DFT results

rev-vdW-DF2 predicts that the reaction Ru(cyclo[C(CH2CH2)CHCHCHCH])(dmpd)* → Ru(dmpd)* + cyclo[C(CH2CH2)CHCHCHCH]* on Ru(10-11) (dmpd: 2,4-dimethylpentadienyl) has a length of the breaking Ru-C bond in the transition state of 2.50 Å, an abs(ν_imag) at the TS, rigid slab of 198 1/cm, a net adsorbate charge at the transition state from Bader analysis of -0.95 e and a ZPE correction to the forward barrier of -0.02 eV.